DFT results

crystal & system & method & remark & vertical distance between the adjacent surface atomic planes of layers 1 and 2, counted from the bottom [Å] & vertical distance between the adjacent surface atomic planes of layers 2 and 3, counted from the bottom [Å] \\
\hline
3-layer-thick MoS$_{2}$ film with an AbA–CaC–AcA stacking pattern & sites labeled bottom to top, uppercase for anions and lowercase for cations & optB86b-vdW & not checked against measurements & 3.039 & 3.060 \\